First-principles data

Crystal & Symmetry & Theory & Result \\
\hline
Sc$_{2}$InO & R$\bar{3}$m & GGA-PBEsol & electronic density of states near the Fermi level (within about 0.2 eV) 0.294 states/eV per atom; mean Fermi speed 5.066 10⁵ m/s; Hill shear modulus 71.20 GPa; E$_{VRH}$ 175.3 GPa; C11 209.6 GPa; C12 53.70 GPa \\
Y$_{2}$CoPdSi$_{2}$ & Pmmn & GGA-PBE & E$_{form}$ -0.85 eV atom⁻¹ \\